DFT results

Mo-decorated Σ11 (113)[1-10] STGB of FCC Cu, substituting for Cu, 1.18 solute atoms per nm² by DFT-PBEsol (remark: the functionals differ on the solute's moment) -> moment on the Mo solute atom 0.00 μ_B